{"formula": "SnGe2Te3", "sg": "P3m1", "case": "v_{Ge}^{0} (site 2 of 2), supercell size: 24 atoms", "xc": "HSE06 hybrid DFT", "computed largest energy gap near the Fermi level [eV]": 0.606, "computed gap between the highest occupied and lowest unoccupied levels [eV]": 0.000}
{"formula": "lime (CaO)", "case": "Bi_{Ca}, 1 out of 16", "measured": "undoped CaO (rock-salt, Fm-3m): band gap = 7.09 eV", "xc": "DD-r2SCANH", "computed largest energy gap near the Fermi level [eV]": 4.290, "computed gap between the highest occupied and lowest unoccupied levels [eV]": 0.000, "cell spin magnetic moment [μ_B]": 1, "largest single-site spin moment (m_max) [μ_B]": 0.344}
{"formula": "Cs2IrF2Br4", "sg": "C2/m", "xc": "HISS", "remark": "doubtful", "computed largest energy gap near the Fermi level [eV]": 2.664}
{"formula": "In7P6As", "sg": "Imm2", "xc": "HSE06 hybrid DFT", "computed largest energy gap near the Fermi level [eV]": 1.174, "computed gap between the highest occupied and lowest unoccupied levels [eV]": 1.174}
{"formula": "LiN3 (lithium nitride)", "sg": "R-3m", "case": "O_{N} (1-fold site), 1 out of 24", "xc": "DFT-LDA", "remark": "doubtful: the cell's symmetry or starting geometry may have kept it from a lower structure", "computed largest energy gap near the Fermi level [eV]": 2.594, "computed gap between the highest occupied and lowest unoccupied levels [eV]": 0.000}
{"formula": "MgCd2HgTe4 (magnesium cadmium mercury telluride)", "sg": "I-42m", "xc": "MS0", "computed largest energy gap near the Fermi level [eV]": 0.977, "computed gap between the highest occupied and lowest unoccupied levels [eV]": 0.977}
{"formula": "MgCd3Zn2O6 (magnesium cadmium zinc oxide)", "sg": "Pm", "case": "Fe_{Zn} (site 1 of 2), 1 out of 4", "xc": "DSH", "remark": "doubtful: the moment doesn't fit the electron count, so bands are partly filled on this k-mesh", "computed largest energy gap near the Fermi level [eV]": 1.446, "computed gap between the highest occupied and lowest unoccupied levels [eV]": 0.000, "cell spin magnetic moment [μ_B]": 5, "largest single-site spin moment (m_max) [μ_B]": 4.345}
{"formula": "Ga5Al3Se4S4", "sg": "P3m1", "xc": "GW (G0W0 from r2SCAN)", "computed largest energy gap near the Fermi level [eV]": 1.841, "computed gap between the highest occupied and lowest unoccupied levels [eV]": 1.841}
{"formula": "CsHg2GaTe4 (cesium mercury gallium telluride)", "sg": "I222", "xc": "DD-r2SCANH", "computed largest energy gap near the Fermi level [eV]": 2.391, "computed gap between the highest occupied and lowest unoccupied levels [eV]": 2.391}
{"formula": "Pb2CdSSe2", "sg": "Imm2", "case": "v_{Pb}^{0} (site 1 of 2), supercell size: 30 atoms", "xc": "HSE06 hybrid DFT", "computed largest energy gap near the Fermi level [eV]": 1.239, "computed gap between the highest occupied and lowest unoccupied levels [eV]": 0.000}
{"formula": "HgAt2", "sg": "P4_2/nmc", "case": "Li_{Hg}, 1 out of 8", "xc": "r2SCAN+D4", "computed largest energy gap near the Fermi level [eV]": 0.845, "computed gap between the highest occupied and lowest unoccupied levels [eV]": 0.000}
{"formula": "Hf5ZrN4O6", "sg": "Cm", "case": "F substituting for O (site 2 of 6), 16.7% F", "xc": "DFT (PBEsol)", "computed largest energy gap near the Fermi level [eV]": 2.823, "computed gap between the highest occupied and lowest unoccupied levels [eV]": 0.000}
{"formula": "Ta2O5 (tantalum oxide)", "sg": "Pmmn", "case": "Rh_{Ta}, 12.5% Rh substitution", "measured": "undoped Ta2O5 (phase not stated): band gap = 4.0 eV (approximate)", "xc": "HSE06 hybrid DFT", "computed largest energy gap near the Fermi level [eV]": 1.887, "computed gap between the highest occupied and lowest unoccupied levels [eV]": 1.887, "cell spin magnetic moment [μ_B]": 2, "largest single-site spin moment (m_max) [μ_B]": 0.807}
{"formula": "Mg3Hg2ZnTe6", "sg": "P3m1", "case": "Ga substituting for Mg (site 3 of 3), 1 in 9", "xc": "r2SCAN meta-GGA", "computed largest energy gap near the Fermi level [eV]": 0.469, "computed gap between the highest occupied and lowest unoccupied levels [eV]": 0.000}
{"formula": "MgB4", "sg": "Pnma", "case": "Ge substituting for B (5-fold site), 1 in 32", "xc": "HSE06 hybrid DFT", "computed largest energy gap near the Fermi level [eV]": 0.448, "computed gap between the highest occupied and lowest unoccupied levels [eV]": 0.000}
{"formula": "La2GeBr2", "sg": "P-3m1", "case": "Br_{La}^{0}, supercell size: 35 atoms", "xc": "HSE06+D3(BJ)", "computed largest energy gap near the Fermi level [eV]": 0.360, "computed gap between the highest occupied and lowest unoccupied levels [eV]": 0.360}